r2SCAN meta-GGA gives Sr2NBr (space group R-3m) a crystallographic density Dx of 4.56 g/cc, a decomposition energy (negative if stable) of -109 meV/atom and a cohesive energy (E_coh) of 3.95 eV atom⁻¹.